Simulation summary

1. clean Mo(110), MoCl5 adsorbed on a full inhibitor layer of acetone (bound by acetone → C3H5O* + ½ H2; 4.6 per nm²), less one molecule per cell,, slab cell with a surface area of 1.54 nm²: r²SCAN+rVV10 (remark: not checked against measurements; the inhibitors move aside, over an unknown barrier) molecular adsorption energy (negative if bound) -4.74 eV
2. amorphous SiO2 surface with an OH density of 4.1 nm⁻², bis(ethylcyclopentadienyl)ruthenium adsorbed on a full inhibitor layer of 1,2,4-triazole (bound by triazole + OH* → C2H2N3* + H2O; 3.4 per nm²), less one molecule per cell,, slab cell with a surface area of 1.45 nm²: rev-vdW-DF2//r²SCAN+rVV10 (remark: not checked against measurements; one patch of a glass that a learned potential made; the slab has a lower form) molecular adsorption energy (negative if bound) -0.85 eV